GaMnCo2 in P4/mmm, tetragonal
functional: r²SCAN
average Co Bader charge: -0.38 e
average Mn Bader charge: 0.51 e
average Ga Bader charge: 0.26 e

Bi2Pd2K in C2/m, monoclinic
functional: r2SCAN+rVV10
density of states at the Fermi level with spin-orbit coupling: 0.47 per eV per atom

SnBa2SbSe5 in Cmc21, orthorhombic
functional: r2SCAN+rVV10
calculated electronic band gap: 0.00 eV

InGa14Bi in Amm2
functional: r²SCAN
In 5s projected DOS at the Fermi level (states/eV per In atom): 0.12
In 5p projected DOS at the Fermi level (states/eV per In atom): 0.32
Ga 4s projected DOS at the Fermi level (states/eV per Ga atom): 0.097
Ga 4p projected DOS at the Fermi level (states/eV per Ga atom): 0.29
Bi 6s projected DOS at the Fermi level (states/eV per Bi atom): 0.048
Bi 6p projected DOS at the Fermi level (states/eV per Bi atom): 0.39

CaLaMg6 in Amm2
functional: r²SCAN
elastic stiffness constant C44: 14.0 GPa
elastic stiffness constant C55: 15.8 GPa
elastic stiffness constant C66: 22.6 GPa

TiCu3S4 in P-43m, cubic
functional: HSE06
calculated electronic band gap: 0.00 eV

GaK3O3 in C2/m, monoclinic
functional: r²SCAN
dE_g/dP: 87.3 meV/GPa
calculated hydrostatic deformation potential of the gap (dE_g/dlnV): -3.73 eV
calculated volume deformation potential of the minimum direct band gap: -3.73 eV
hydrostatic bulk modulus: 42.7 GPa

GaAgY in P-6m2, hexagonal
functional: r²SCAN
reflectance trough wavelength: 420 nm
minimum reflectance of the dip: 36 %

RhHgRbCl6 in P312, trigonal
functional: r2SCAN+rVV10 shifted to the HSE06 gap
real part of the refractive index at 589 nm with the electric field perpendicular to c: 1.95
n (E ∥ c, λ = 589 nm): 1.86

PuLiNaCl5 in C2/c, monoclinic
functional: r2SCAN+rVV10
splitting between the top valence band and the next same-spin band: 0.00 eV
absolute energy difference between the majority- and minority-spin VBMs: 2.54 eV

Sc6CSb2 in Fm-3m, cubic
functional: r²SCAN
Sc 3d projected DOS at the Fermi level (states/eV per Sc atom): 0.68
C 2p projected DOS at the Fermi level (states/eV per C atom): 0.049
Sb 5s projected DOS at the Fermi level (states/eV per Sb atom): 0.009
Sb 5p projected DOS at the Fermi level (states/eV per Sb atom): 0.047

PuSrRb2Br8 in P2/m, monoclinic
functional: r2SCAN+rVV10
splitting between the top valence band and the next same-spin band: 0.00 eV

Zn5La6 in Immm, orthorhombic
functional: r²SCAN
spectral reflectance R(λ) at 450 nm: 61 %
spectral reflectance R(λ) at 550 nm: 61 %
spectral reflectance R(λ) at 633 nm: 61 %
spectral reflectance R(λ) at 650 nm: 61 %

InNbTi2 in P4/mmm, tetragonal
functional: r²SCAN
average Ti Bader charge: 0.85 e
average Nb Bader charge: -0.73 e
average In Bader charge: -0.96 e

InAu6Pt in Amm2, orthorhombic
functional: r²SCAN
elastic stiffness constant C11: 191 GPa
elastic stiffness constant C12: 127 GPa
elastic stiffness constant C13: 126 GPa
elastic stiffness constant C22: 175 GPa
elastic stiffness constant C23: 152 GPa
elastic stiffness constant C33: 206 GPa

C10H12Br4CoN2 in P-1, triclinic
functional: r2SCAN+rVV10
cell volume per atom: 13.3 A^3/atom

Sn3PdLa2 in Pmm2, orthorhombic
functional: r²SCAN
real part of the dielectric constant at a wavelength of 633 nm: 0.07
imaginary permittivity ε″ at 633 nm: 20

IrPdCuS4 in Imma, orthorhombic
functional: r²SCAN
intraband plasma frequency: 0.83 eV
Fermi velocity v_F (rms): 2.03 ×10⁵ m/s
product of electrical resistivity ρ and carrier mean free path λ: 160 ×10⁻¹⁶ Ω m²
lowest plasma frequency ω_p: 0.81 eV
maximum plasma frequency: 0.86 eV
ρλ along the most favorable axis: 136 ×10⁻¹⁶ Ω m²

MoRb2Se4 in Pnma, orthorhombic
functional: r2SCAN+rVV10
minimum Mo–Se interatomic distance: 2.30 Å
minimum Rb–Se interatomic distance: 3.38 Å

Pd6In2Te in P-62m
functional: r²SCAN
minimum Pd–In interatomic distance: 2.65 Å
minimum Pd–Te interatomic distance: 2.67 Å

SrPb2NpO8 in Cmmm
functional: r²SCAN
unsigned on-site spin magnetic moment (Np, w/ SOC): 0.90 μB

RhKF4 in P21/c, monoclinic
functional: r²SCAN
calculated electronic band gap: 1.38 eV

BaAs in P-62m, hexagonal
functional: r2SCAN+rVV10
energy separation between the two highest valence bands: 0.00 eV

Al2ZnPd2Sc in P-3m1, trigonal
functional: r²SCAN
spectral extent of optical hyperbolicity: 0.00 eV
mean imaginary part of the interband dielectric function from 800 to 2500 nm: 35